- Fe2O2(TeO3) (P21/c), (100) surface, ending in O over Te: r2SCAN+U surface relaxation Δz of the outer O atoms (relative to the slab center, outward positive) -0.07 angstrom
- Y3IrGa3 (C2/m), (20-1) surface, ending in Y over Y and Ga: DFT-r2SCAN surface relaxation Δz of the outer Y atoms (relative to the slab center, outward positive) -0.26 angstrom
- GaIr₂LaSi(100) slab (P4/nmm), GaIr2LaSi termination above GaIr2LaSi: DFT-r2SCAN surface relaxation Δz of the outer La atoms (relative to the slab center, outward positive) -0.03 angstrom, surface relaxation Δz of the outer Ga atoms (relative to the slab center, outward positive) 0.09 angstrom, surface relaxation Δz of the outer Si atoms (relative to the slab center, outward positive) 0.08 angstrom
- PtNb(100) slab (Pmma), PtNb termination above PtNb: DFT-r2SCAN surface relaxation Δz of the outer Nb atoms (relative to the slab center, outward positive) -0.10 angstrom, surface relaxation Δz of the outer Pt atoms (relative to the slab center, outward positive) -0.01 angstrom
- La3NS3 (Pnma), (100) surface, ending in LaS over S: DFT-r2SCAN surface relaxation Δz of the outer La atoms (relative to the slab center, outward positive) -0.14 angstrom, surface relaxation Δz of the outer S atoms (relative to the slab center, outward positive) 0.09 angstrom
- Al₂Zr₃O(100) slab (P4₁32), Zr termination above Al: DFT-r2SCAN surface relaxation Δz of the outer Zr atoms (relative to the slab center, outward positive) -0.10 angstrom
- VTiO₃(0001) slab (R-3), V termination above 3 O: r2SCAN+U surface relaxation Δz of the outer V atoms (relative to the slab center, outward positive) -0.46 angstrom
- TiZr₄HfSi₄(100) slab (P4/m), half a plane of Hf termination above Si: DFT-r2SCAN surface relaxation Δz of the outer Hf atoms (relative to the slab center, outward positive) -0.14 angstrom
- CuS₂(101) slab (Pnnm), S termination above Cu: DFT-r2SCAN surface relaxation Δz of the outer S atoms (relative to the slab center, outward positive) 0.03 angstrom
- omeiite (OsAs2) (Pnnm), (110) surface, ending in As over As and 2 Os: DFT-r2SCAN surface relaxation Δz of the outer As atoms (relative to the slab center, outward positive) -0.47 angstrom
- X2-Lu₂SiO₅(10-1) slab, O termination above O and Lu: DFT-r2SCAN surface relaxation Δz of the outer O atoms (relative to the slab center, outward positive) -0.12 angstrom
- Ga₃IrSc₃Ge₂(10-10) slab (P-62m), Sc termination above Ge: DFT-r2SCAN surface relaxation Δz of the outer Sc atoms (relative to the slab center, outward positive) -0.17 angstrom
- AgF (Pm-3m), (111) surface, ending in half a plane of F over Ag: DFT-r2SCAN surface relaxation Δz of the outer F atoms (relative to the slab center, outward positive) -0.27 angstrom
- Zn₂Sr(011) slab (Imma), Zn termination above Zn and Sr: DFT-r2SCAN surface relaxation Δz of the outer Zn atoms (relative to the slab center, outward positive) -0.26 angstrom
- Hf3TiO8 (P-1), (010) surface, ending in 2 O over O: DFT-r2SCAN surface relaxation Δz of the outer O atoms (relative to the slab center, outward positive) -0.14 angstrom
- Sn₂CuPr(010) slab (Cmcm), Sn termination above Pr: DFT-r2SCAN surface relaxation Δz of the outer Sn atoms (relative to the slab center, outward positive) 0.13 angstrom
- Ag3Sb (Pmm2), (010) surface, ending in half a plane of AgSb over 2 Ag: DFT-r2SCAN surface relaxation Δz of the outer Ag atoms (relative to the slab center, outward positive) -0.32 angstrom, surface relaxation Δz of the outer Sb atoms (relative to the slab center, outward positive) -0.05 angstrom
- TbRbS₂(10-14) slab (R-3m), S termination above RbTb: r2SCAN+rVV10 surface relaxation Δz of the outer S atoms (relative to the slab center, outward positive) -0.02 angstrom
- rhombohedral FeLaO₃(10-14) slab (R-3c), O termination above LaFeO: r2SCAN+U surface relaxation Δz of the outer O atoms (relative to the slab center, outward positive) -0.25 angstrom
- Bi₂Ba₃O₇(110) slab (I4/mmm), half a plane of O termination above Ba₃Bi₂O₃: DFT-r2SCAN surface relaxation Δz of the outer O atoms (relative to the slab center, outward positive) -0.64 angstrom
- antiperovskite Sr3PbO (Pm-3m), (111) surface, ending in half a plane of O over Sr3Pb: r2SCAN+rVV10 surface relaxation Δz of the outer O atoms (relative to the slab center, outward positive) -0.43 angstrom
- Heusler SnMnPd₂(111) slab, half a plane of Mn termination above Pd: DFT-r2SCAN surface relaxation Δz of the outer Mn atoms (relative to the slab center, outward positive) -0.27 angstrom
- AgNb2PS10 (C2/c), (100) surface, ending in S over Ag: r2SCAN+rVV10 surface relaxation Δz of the outer S atoms (relative to the slab center, outward positive) 0.01 angstrom
- Gd2Ni2In (Cmmm), (110) surface, ending in Gd over Ni: DFT-r2SCAN surface relaxation Δz of the outer Gd atoms (relative to the slab center, outward positive) -0.13 angstrom